r²SCAN gives YRh4CuSn2 (R-3m) an interband ε2 (0.5 eV) of 44, an interband ε2 (0.75 eV) of 30, an interband ε2 (1 eV) of 23, an interband ε2 (1.25 eV) of 25, an interband ε2 (1.5 eV) of 17 and an interband ε2 (2 eV) of 19.